DFT results

## 4H-SiC [P6₃mc, hexagonal], Fᵢ–P_Si pair, 4H polytype, charge 0, Cs symmetry, local vibrational mode: the 2nd highest of 2 found about its light atoms, mostly of atoms other than the defect's P and F, in a phonon gap
HSE06 at r2SCAN's lattice results
remark: its lab check passed, but had no case like this; further local modes may be missing
harmonic vibrational wavenumber: 683 cm⁻¹

## Si(100)-(2×1), with one H on each dimer atom, band of the C-C stretch of CH bonded to two C (mixed with the bend of CH bonded to two C; 2 modes per cell) at the reacting site after the step Si-H* + Ir(acac)3 → Si-Ir(acac)2* + Hacac, 1.2 nm² cell
rev-vdW-DF2 results
remark: the product may have lower forms
harmonic vibrational frequency (intensity-weighted average): 1506 cm⁻¹

## α-cristobalite SiO2(101) with 4.9 single silanols per nm², band of the O-H stretch of OH bonded to Zr (one mode per cell) at the reacting site after the step Zr-O-H* + HfCl4 → Zr-O-HfCl3* + HCl (earlier: ZrCl4 binds at O-H and loses Cl as HCl, then H2O replaces the grafted group's Cl with OH, releasing HCl (three times)), 1.6 nm² cell
rev-vdW-DF2 results
remark: such values missed their lab check in r2SCAN+rVV10; the product may have lower forms
ω_harm: 3720 cm⁻¹

## HfO₂(-111) (monoclinic, hydroxylated, terminal OH 2.3/nm², bridging OH 2.3/nm²), band of the symmetric Ru-C stretch of CH bonded to two C and Ru (mixed with the bend of OH bonded to Hf and Ru; one mode per cell) at the reacting site after the step O-H* + Ru(EtCp)(dmpd) → O-Ru(EtCp)* + Hdmpd (dmpd = 2,4-dimethylpentadienyl), slab model with a cell area of 1.3 nm²
rev-vdW-DF2 results
remark: such values missed their lab check in r2SCAN+rVV10; the product may have lower forms
ω_harm: 368 cm⁻¹